Calculated properties

compound, symmetry, method, mean distance from the F site to its 6 nearest neighbours [Å]
NaK3N4F2, Cm, DFT (r2SCAN), 2.617